Calculated properties

crystal	symmetry	theory	result
Bi₃GaSe₆	#164	r2SCAN+rVV10	average volume per atom 28.7 Å³ per atom
Ta2SiO7	P21	r2SCAN+rVV10	computed direct gap Eg^dir 3.90 eV